DFT results

Compound; Space group; Case; Method; Remark; Result
Hf3SiO8; P2/m, #10; under an applied pressure of 10 GPa; GLLB-SC; -; average electron effective mass 0.71 m_e
FePS3 (iron phosphorus trisulfide); C2/m, #12; -; HSEsol; -; total magnetic moment per atom 0.80 μB/atom
IrTiO4; Cmmm, #65; -; GGA-PBEsol; -; longest Ir–neighbour distance in the first coordination sphere 1.977 angstrom
CrZrN2; P4/mmm, #123; -; MACE-MPA-0 (machine-learned potential); -; mean atomic volume 10.7 Å3/atom
Sn2BiKO6; P4/mmm, #123; -; GGA-PBEsol; doubtful; mean atomic volume 13.2 Å3/atom
InSb3Se3Te3; -; freestanding sheet; rVV10; doubtful; IP 5.40 eV
Ni4B3; Pnma, #62; -3% equibiaxial strain in (001), other strain components zero; r²SCAN; -; "⟨dNN⟩ 1.948 angstrom; shortest Ni–X distance (X in the first shell) 1.950 angstrom; longest Ni–neighbour distance in the first coordination sphere 2.591 angstrom"
orthorhombic lanthanum scandate; Pnma, #62; +1.2% biaxial strain parallel to (001); GGA-PBE; -; "longest La–neighbour distance in the first coordination sphere 2.936 angstrom; (001) out-of-plane strain -0.960 %"
SiGe; P3m1, #156; +3% biaxial strain parallel to (0001); Tersoff (force field); -; softest optical mode frequency at q = 0 (negative if unstable) 74.09 cm-1
Al2PAs; Pmn21, #31; +0.8% biaxial strain parallel to (001); GGA-PBEsol; -; "strain energy 1.433 meV per atom; mean in-plane stress σ∥ (positive = tensile) 1.363 GPa"
Co3PdTe4; P2/m; -3.6% biaxial strain in the (100) plane; GGA-PBE; doubtful; "longest Pd–neighbour distance in the first coordination sphere 2.820 angstrom; (100) out-of-plane strain 4.117 %"
NiCo3Si8; R-3m, #166; -1% biaxial strain parallel to (0001); GFN1-xTB (tight binding); -; mean atomic volume 13.8 Å3/atom
CsTlBr3; Pm-3m; -; SevenNet-0 (machine-learned potential); -; softest optical mode frequency at q = 0 (negative if unstable) 23.57 cm-1
VMoO5 (vanadyl molybdate); P4/n, #85; shear strain of +1.2% between the [001] and [110] directions; GGA-PBEsol; doubtful: the cells may differ in a second way, such as a distortion that only some of them made, so their differences needn't come from the stated change; total magnetic moment per atom 0.09 μB/atom
Pb2RbPBr2; P-6m2, #187; -1% biaxial strain parallel to (0001); GGA-PBE; -; softest optical mode frequency at q = 0 (negative if unstable) 35.29 cm-1
Ni2NBr; P3m1, #156; -; GGA-PBEsol; -; "lattice parameter a 3.239 angstrom; c-axis length 6.066 angstrom; volumetric mass density 6.368 g/cm³; ⟨dNN⟩ 1.961 angstrom; shortest N–X distance (X in the first shell) 1.737 angstrom; longest N–neighbour distance in the first coordination sphere 1.876 angstrom"
Ge2Ga2Se5; P-3m1; at 4 GPa; DFT-LDA; -; density of states N(E) averaged over approximately EF ± 0.2 eV 0.204 states/eV per atom
MgNd6MnCo; Immm; -; GGA-PBE; -; "lattice parameter a 9.614 angstrom; lattice parameter b 9.960 angstrom; c-axis length 10.75 angstrom"
Pb2HfTiO6; R3m; -; GGA-PBEsol; without LO-TO splitting; highest Γ-point phonon frequency 809 cm-1
Zn5Se2Te3; I-4m2, #119; +3% strain along [001], no Poisson relaxation; PET-OMat-S+D3(BJ) (machine-learned potential); -; "strain energy 5.072 meV per atom; applied uniaxial stress (σ > 0 for tension) 2.045 GPa"
K3Na3Bi2; P-6m2; -; r²SCAN+D3(BJ); -; mean atomic volume 37.0 Å3/atom
SnZn3MgO6; R3m, #160; +1% strain along [1-100], no Poisson relaxation; GGA-PBE; doubtful: the gap is so narrow that the bands may be inverted; average electron effective mass 0.12 m_e
Hf3ZrO8; P1; -1.5% biaxial strain in the (001) plane; r²SCAN; -; mean atomic volume 10.9 Å3/atom
rock-salt ScS; Fm-3m; -; GGA-PBE; -; elastic stiffness constant C44 32.33 GPa
Cu2GeSiO6; R3, #146; -; MACE-MPA-0 (machine-learned potential); -; "elastic stiffness constant C11 312.0 GPa; elastic stiffness constant C12 172.1 GPa; elastic stiffness constant C13 109.1 GPa; elastic stiffness constant C33 254.7 GPa; elastic stiffness constant C44 -18.23 GPa"
W2NbTaS4Se4; P-6m2, #187; +1.6% biaxial strain parallel to (0001); WC; -; density of states N(E) averaged over approximately EF ± 0.4 eV 0.402 states/eV per atom
Sn2Ni2K2O7; P-31m, #162; -; PBE+U; -; total magnetic moment per atom 0.31 μB/atom
Zn3V3Li4O12; F222, #22; -; PBE+U; -; heat of formation -2.14 eV per atom
MoWO6; Pm, #6; -; PBE0@PBE; -; theoretical smallest direct gap 4.653 eV
PtRuGeSi; P21, #4; -; BLYP; -; mean atomic volume 15.5 Å3/atom
SiSn; R-3m, #166; -; TPSS; -; mean atomic volume 27.6 Å3/atom
1T-HfS2; P-3m1; +1.12% shear strain between [1-100] and [11-20]; PET-OMAD-S+D3(BJ) (machine-learned potential); -; softest optical mode frequency at q = 0 (negative if unstable) 153.8 cm-1